{"formula": "Al2Ga4As3P3", "sg": "P3m1, trigonal", "xc": "PET-OMAD-S (machine-learned potential)", "bulk modulus [GPa]": 72}